Calculated properties

the surface of amorphous Al2O3, initially clean, with HF adsorbed at an areal density of 0.9 nm⁻² (surface unit cell of 1.11 nm²) was studied in HSE06//r²SCAN+rVV10 (remark: a rebuilt layer, which a real surface needn't reach; one patch of a glass that a learned potential made), where its valence band maximum of the slab's upper half relative to vacuum equals -8.28 eV and its conduction band minimum of the slab's upper half relative to vacuum equals -2.82 eV.

SnO2(110) (rutile, fluorinated, initial terminal F: 4.7 nm⁻², initial bridging F: 4.7 nm⁻², HF adsorbed: 0.8 nm⁻²) (surface unit cell of 1.29 nm²) was studied in HSE06//r²SCAN+rVV10 (remark: sensitive to the slab's thickness), where its valence band maximum of the slab's upper half relative to vacuum equals -10.95 eV and its conduction band minimum of the slab's upper half relative to vacuum equals -7.66 eV.

Within HSE06//r²SCAN+rVV10, (10-10)-oriented β-phase Si3N4 with 3 Cl in place of each of 2.3 N atoms per nm² of its originally bare surface (surface unit cell of 1.32 nm²) (remark: a rebuilt layer, which a real surface needn't reach) is found to have a valence band maximum of the slab's upper half relative to vacuum of -6.74 eV and a conduction band minimum of the slab's upper half relative to vacuum of -1.83 eV.

a rearranged form of fluorinated wurtzite ZnO(10-10), with F, after replacing 1.5 O per nm² by 2 F each (1.34 nm² cell) was studied in HSE06//r²SCAN+rVV10 (remark: a rebuilt layer, which a real surface needn't reach), where its valence band maximum of the slab's upper half relative to vacuum equals -8.73 eV and its conduction band minimum of the slab's upper half relative to vacuum equals -5.61 eV.

Within HSE06//r²SCAN+rVV10, hydroxylated monoclinic HfO2(-111), with 2.3 terminal OH and 2.3 bridging OH per nm², after adsorbing 6.1 HCl per nm² (1.31 nm² cell) is found to have a valence band maximum of the slab's upper half relative to vacuum of -8.54 eV and a conduction band minimum of the slab's upper half relative to vacuum of -3.12 eV.

an otherwise bare In2O3(111) slab in the bixbyite structure carrying 5.1 adsorbed HBr per nm² (surface unit cell of 1.78 nm²) was studied in r²SCAN+rVV10 (remark: a rebuilt layer, which a real surface needn't reach), where its valence band maximum of the slab's upper half relative to vacuum equals -7.19 eV and its conduction band minimum of the slab's upper half relative to vacuum equals -4.83 eV.

initially bare (10-10)-oriented AlN after a surface uptake of 2.2 × 10¹⁴ HBr/cm² (surface unit cell of 0.93 nm²) was studied in r²SCAN+rVV10, where its valence band maximum of the slab's upper half relative to vacuum equals -6.80 eV and its conduction band minimum of the slab's upper half relative to vacuum equals -3.09 eV.

Within r²SCAN+rVV10, the La2O3 (0001) facet (hexagonal phase, hydroxylated with OH, rearranged) after an areal HCl uptake of 1.7 nm⁻² (surface unit cell of 1.20 nm²) (remark: a rebuilt layer, which a real surface needn't reach) is found to have a valence band maximum of the slab's upper half relative to vacuum of -5.70 eV and a conduction band minimum of the slab's upper half relative to vacuum of -1.49 eV.

Within r²SCAN+rVV10, the clean (101) surface of anatase TiO2 with 2.6 O nm⁻² exchanged for Br at a ratio of 2 Br per O (surface unit cell of 1.16 nm²) is found to have a valence band maximum of the slab's upper half relative to vacuum of -7.33 eV and a conduction band minimum of the slab's upper half relative to vacuum of -5.82 eV.

InP(110) + 5.4 F/nm² (adsorbed on the bare surface) (surface unit cell of 1.47 nm²) was studied in r²SCAN+rVV10 (remark: a rebuilt layer, which a real surface needn't reach; this method missed its lab check on level shifts), where its valence band maximum of the slab's upper half relative to vacuum equals -5.92 eV and its conduction band minimum of the slab's upper half relative to vacuum equals -4.44 eV.

Within r²SCAN+rVV10, fluorinated monoclinic ZrO2(001), with 7.5 bridging F per nm², after adsorbing 5.6 HF per nm² (1.07 nm² cell) (remark: a rebuilt layer, which a real surface needn't reach) is found to have a valence band maximum of the slab's upper half relative to vacuum of -8.22 eV and a conduction band minimum of the slab's upper half relative to vacuum of -3.80 eV.

Within HSE06//r²SCAN+rVV10, a rearranged form of fluorinated β-Ga2O3(010), with terminal F and bridging F, after replacing 0.7 O per nm² by 2 F each (surface unit cell of 1.37 nm²) is found to have a valence band maximum of the slab's upper half relative to vacuum of -10.39 eV and a conduction band minimum of the slab's upper half relative to vacuum of -5.77 eV.

Within r²SCAN+rVV10, Si0.5Ge0.5(100)-(2×1), one H on each dimer atom, with 6.5 H nm⁻² subsequently substituted by I (surface unit cell of 1.23 nm²) (remark: one random arrangement of the alloy; this method missed its lab check on level shifts) is found to have a valence band maximum of the slab's upper half relative to vacuum of -5.56 eV and a conduction band minimum of the slab's upper half relative to vacuum of -4.38 eV.

Within r²SCAN+rVV10, Cl-passivated Si(111) (one Cl per top Si atom) in which 5.2 Cl/nm² have been swapped for F (surface unit cell of 1.15 nm²) (remark: this method missed its lab check on level shifts) is found to have a valence band maximum of the slab's upper half relative to vacuum of -6.37 eV and a conduction band minimum of the slab's upper half relative to vacuum of -5.19 eV.

Within r²SCAN+rVV10, the initially bare amorphous InGaZnO4 surface after substitution of 2 F for each of 0.9 O atoms per nm² (surface unit cell of 1.16 nm²) (remark: one patch of a glass that a learned potential made) is found to have a valence band maximum of the slab's upper half relative to vacuum of -6.89 eV and a conduction band minimum of the slab's upper half relative to vacuum of -4.95 eV.

Within r²SCAN+rVV10, 4H-SiC(0001), with one H on each top Si atom, after adsorbing 2.0 O per nm² (surface unit cell of 0.98 nm²) (remark: a rebuilt layer, which a real surface needn't reach; on the hexagonally stacked one of this polytype's two terraces; this method missed its lab check on level shifts) is found to have a valence band maximum of the slab's upper half relative to vacuum of -6.21 eV and a conduction band minimum of the slab's upper half relative to vacuum of -3.46 eV.

Within r²SCAN+rVV10, fluorinated MgO(111), with 13.1 bridging F per nm², after replacing 6.6 O per nm² by 2 F each (0.92 nm² cell) (remark: a rebuilt layer, which a real surface needn't reach) is found to have a valence band maximum of the slab's upper half relative to vacuum of -8.66 eV and a conduction band minimum of the slab's upper half relative to vacuum of -2.81 eV.

Within HSE06//r²SCAN+rVV10, the originally bare (010) face of alpha-MoO3 after uptake of 7.0 HF molecules per square nanometer (surface unit cell of 1.29 nm²) (remark: a rebuilt layer, which a real surface needn't reach; the slab may be too thin) is found to have a valence band maximum of the slab's upper half relative to vacuum of -9.32 eV and a conduction band minimum of the slab's upper half relative to vacuum of -5.70 eV.

initially bare bixbyite Y2O3(111), after adsorbing 4.6 HF per nm² (1.94 nm² cell) was studied in r²SCAN+rVV10 (remark: a rebuilt layer, which a real surface needn't reach), where its valence band maximum of the slab's upper half relative to vacuum equals -5.09 eV and its conduction band minimum of the slab's upper half relative to vacuum equals -0.95 eV.

Within r²SCAN+rVV10, (0001)-oriented α-quartz SiO2 taken from a bare surface of siloxane bridges to a loading of 1.4 adsorbed HCl per nm² (surface unit cell of 1.44 nm²) (remark: a rebuilt layer, which a real surface needn't reach) is found to have a valence band maximum of the slab's upper half relative to vacuum of -8.37 eV and a conduction band minimum of the slab's upper half relative to vacuum of -2.07 eV.